| Compound | System | Method | Remark | Result |
|---|---|---|---|---|
| selenium substituted for arsenic at the interface of In0.25Ga0.75As grown on GaAs(001) | 1.56×10¹⁴/cm² | HSE06 | - | energy at the As site in bulk GaAs relative to the main interface site 0.11 eV; ΔE (substituting for As in GaAs atomic layer 2, relative to the main interface site) 0.08 eV; relative energy when substituting for As in the first In0.25Ga0.75As atomic layer (main interface site = 0) 0.00 eV; energy at the As site in bulk In0.25Ga0.75As relative to the main interface site -0.04 eV |
| Cl as an interstitial at the interface of Si0.75Ge0.25 on Si(001) | 1.69×10¹⁴ per cm² | r2SCAN | the alloy is an ordered stand-in | E(interstitial in Si interior) − E(main interface site) 0.06 eV; energy at an interstitial site in the interface with respect to the main interfacial site 0.00 eV; energy of an interstitial in bulk Si0.75Ge0.25 relative to the main interface site -0.01 eV |
| substitutional B impurity (Al or In site) at the In0.5Al0.5As/InP(001) interface | 1.43×10¹⁴/cm² | r2SCAN | - | energy at the Al site in bulk In0.5Al0.5As relative to the main interface site 0.24 eV |
| P in place of Si at the interface of NiSi(212) on Si(001) | 1.69×10¹⁴ per cm² | r2SCAN | a nearly equal site gives another shift; the contact is strongly strained; an idealized interface; this method failed its lab check | energy on the substitutional site in the interior of Si relative to the main interface site 0.76 eV; relative energy (Si site in the 7th atomic layer of Si vs. main interface site) 0.60 eV; substitutional impurity energy in the third atomic plane of silicon, referenced to the principal interface site 0.13 eV; site energy when replacing a host atom in the second silicon atomic layer, with the main interface site taken as zero 0.10 eV; energy of the substitutional solute in the first atomic layer on the Si side, relative to the primary interface site 0.00 eV; energy at the Si site in bulk NiSi relative to the main interface site 0.61 eV |
| Sn in place of Ge or Si at the interface of PtSi(110) on Si0.5Ge0.5(111) | 1.25×10¹⁴ per cm² | r2SCAN | an idealized interface; this method failed its lab check | ΔE (substituting for Si in PtSi atomic layer 2, relative to the main interface site) 0.10 eV; ΔE vs. main interface site (Si site, 3rd atomic layer of PtSi) 0.00 eV; energy at the Si site in bulk PtSi relative to the main interface site 0.76 eV |
| TiGe2(010)/Ge(001), H interstitial at the interface | 1.24×10¹⁴/cm² | r2SCAN | another sort of site lies lower; the contact is strongly strained; an idealized interface; this method failed its lab check | E(interstitial in Ge interior) − E(main interface site) 1.60 eV; relative energy when substituting for Ge in the first TiGe2 atomic layer (main interface site = 0) -0.16 eV; energy at an interstitial site in the interface with respect to the main interfacial site 0.00 eV; energy of an interstitial in bulk TiGe2 relative to the main interface site 0.39 eV |
| oxygen substituted for arsenic at the interface of AlAs grown on GaAs(001) | 1.56×10¹⁴/cm² | r2SCAN | a nearly equal site gives another shift | energy at the As site in bulk GaAs relative to the main interface site 1.02 eV; energy change on moving the impurity from the main interface site to the As site in the 7th atomic layer of GaAs 1.02 eV; ΔE vs. main interface site (As site, 3rd atomic layer of GaAs) 1.04 eV; relative energy when substituting for As in the first GaAs atomic layer (main interface site = 0) 0.07 eV; ΔE (substituting for As in AlAs atomic layer 2, relative to the main interface site) 0.00 eV; energy at the As site in bulk AlAs relative to the main interface site 0.03 eV |
| Zr impurity on the Ga site at the Pt(110)/β-Ga2O3(100) interface | 1.89×10¹⁴/cm² | r2SCAN | a lone dopant may differ; an idealized interface; this method failed its lab check on Si and Ge | ΔE(X_Ga, bulk β-Ga2O3), referenced to the main interface site 1.64 eV; site energy difference between substitution for Ga in the sixth atomic layer of beta-Ga2O3 and the main interface site 1.37 eV; ΔE(X_Ga, 4th atomic layer of β-Ga2O3) vs. main interface site 1.23 eV; defect energy difference from the main interface site, Ga-substitutional in layer 1 of β-phase Ga2O3 0.00 eV |